DFT results

r²SCAN predicts that an In atom (neighbours O at 2.03, 2.14, 2.14 and 2.27 Å; H at 1.87 Å; nearest metal Zn at 3.19 Å; 1.87 Å from the defect) at an O vacancy holding one H (charge 0; as H on metal; the missing O was bonded to 2 In and 1 Zn; nearest metals Zn at 1.9 Å, In at 2.2 Å, In at 2.2 Å, In at 3.2 Å and Zn at 3.2 Å) in low-density amorphous InGaZnO₄ (5.53 g/cm³) (remark: not checked against measurements; a learned potential made the glass; it may ionize in a larger cell; this method's Ga and In couplings were 30 to 70% too small in two measured radicals; the isotropic part lacks core polarization; this form is never the stable one in HSE06) has an isotropic ¹¹⁵In hyperfine coupling of 150 MHz, a principal ¹¹⁵In hyperfine value (smallest in size) of 140 MHz, a principal ¹¹⁵In hyperfine value (middle in size) of 140 MHz and a principal ¹¹⁵In hyperfine value (largest in size) of 171 MHz.